compound	symmetry	functional	result
hexagonal CeAuGe	P63/mmc	DFT-r2SCAN	plasma frequency 1.29 eV; rms Fermi velocity 2.59 ×10⁵ m/s; resistivity times mean free path 104 ×10⁻¹⁶ Ω m²; lowest plasma frequency 0.84 eV; highest plasma frequency 1.46 eV; resistivity times mean free path along best axis 91.1 ×10⁻¹⁶ Ω m²
orthorhombic NiMn3Cl8	C222	r2SCAN+U	mean electron effective mass 6.10 electron masses
orthorhombic Ca2NiPd2	Immm	DFT-r2SCAN	volume 20.1 Å³ per atom
Zr4C2AsS	P-6m2	DFT-r2SCAN	electrons per atom (filled shells, As 4p) 3.8; band centre from the Fermi level (filled shells, As 4p) -2.77 eV; electrons per atom (filled shells, S 3p) 4.6; band centre from the Fermi level (filled shells, S 3p) -4.97 eV